## antiparallel bilayer of CdI2-type ZnBr2 on SnS2 midway between AbC AcB and AbC BaC stacking, sites lettered from the bottom, anions in capitals, strained to a common lattice
r2SCAN+rVV10 results
remark: not checked against measurements
energy measured from that of the AbC AcB stacking sequence: 12.98 meV per unit cell
interlayer distance between facing atomic planes: 3.310 Å
potential step (top vacuum minus bottom vacuum): 78.6 mV

## PtSSe (Se-Pt-S upward) on PtSe2, AbC BaC stacked heterobilayer, sites lettered from the bottom, anions in capitals, strained to a common lattice
r2SCAN+rVV10 results
remark: not checked against measurements
energy measured from that of the AbC AcB stacking sequence: -1.36 meV per unit cell
interlayer distance between facing atomic planes: 3.032 Å
potential step (top vacuum minus bottom vacuum): -787.4 mV
interlayer shear frequency ωS in the rigid-layer model: 16.7 1/cm
interlayer breathing mode of rigid layers: 25.2 1/cm
interlayer electron transfer (bottom to top): 2.00 ×10¹² cm⁻²